Computed values

| Crystal | Space group | Case | Method | Remark | Defect formation energy [eV] |
|---|---|---|---|---|---|
| Al₄AsInP₄ | R3m | neutral In-on-Al antisite (site 2 of 4), pure-element reservoirs, 40-atom supercell | SevenNet-l3i5 (machine-learned potential) | - | 0.84 |
| Al₂As₂InN | I-4m2 | neutral missing As atom, pure-element reservoirs, 30-atom supercell | DFT (LDA) | doubtful: it includes the strain energy of another functional's geometry | 1.33 |
| MnRh₂Ti₃ | P4/mmm | neutral Ti-on-Mn antisite, pure-element reservoirs, 24-atom supercell | DFT-r2SCAN | - | 1.02 |
| Al₂O₄Sn | Ama2 | neutral missing O atom (site 1 of 3), pure-element reservoirs, 42-atom supercell | DFT (LDA) | doubtful: it includes the strain energy of another functional's geometry | 6.17 |